CoAl2 (space group I4/mmm, no. 139), (001)-oriented surface, slab thickness = 12.4 Å by r²SCAN -> near-Fermi-level density of states (DOS, window half-width ≈ 0.2 eV) 0.722 states/eV per atom
TiNbSi2 (space group Cmmm, no. 65) by WC -> near-Fermi-level density of states (DOS, window half-width ≈ 0.2 eV) 0.529 states/eV per atom, mean Fermi speed 4.260 10⁵ m/s